DFT results

An O atom (bonded to 2 In and 1 Ga; 3.09 Å from the defect) at an O vacancy holding one H (charge -1; as H on metal; the missing O was bonded to 1 In, 1 Ga and 1 Zn; nearest metals In at 1.6 Å, Ga at 1.7 Å, Zn at 2.5 Å, Zn at 2.7 Å and Ga at 3.7 Å) in amorphous InGaZnO4 was studied in r²SCAN (remark: not checked against measurements; a learned potential made the glass; metals trap two of the electrons, and in HSE06 such forms are almost never as stable as charge +1; without the cell's charged background, about 0.2 eV higher per unit of positive charge; with the core hole its sign may differ), where its initial-state O 1s binding-energy shift (relative to its element's mean in the defect-free film) equals 0.20 eV and its initial-state O 1s binding-energy shift (relative to the same atom without the defect) equals -0.22 eV.